Computed values

ordered CdSe0.5Te0.5 [P3m1], (11-20)-oriented surface, film 11.0 angstroms in thickness by DFT-LDA → CBM depth below vacuum 4.4 eV
ScZrCu2 [P4/mmm], (110)-oriented surface, film 9.0 angstroms in thickness by r²SCAN (remark: doubtful: it includes the strain energy of another functional's geometry) → surface energy per unit area 1.4 J/m^2
indium monosulfide [P6_3/mmc], ultrathin sheet, 1-layer slab by HSE06@PBE → CBM depth below vacuum 4.3 eV
CdZn2Te3 [I-4m2] by GGA-PBEsol → theoretical bandgap energy 0.9 eV